First-principles data

| Crystal | Symmetry | Functional | Remark | Result |
|---|---|---|---|---|
| LiCu4Mg9BeAl5Te20 | I-4 | derived from HSE06, and from the study of doping limits (r2SCAN+rVV10, against HSE06's band edges) | - | span between the two doping limits 0.52 eV |
| BiTeSe | P-1 | r2SCAN+rVV10 | - | net moment 0.00 μB per atom |
| Hf3GeO8 | I-42m | r²SCAN | without LO-TO splitting | top optical phonon 764 cm⁻¹ |
| B5As3S3 | Pna21 | r2SCAN+rVV10 | - | shear modulus 101 GPa; Young's modulus 234 GPa |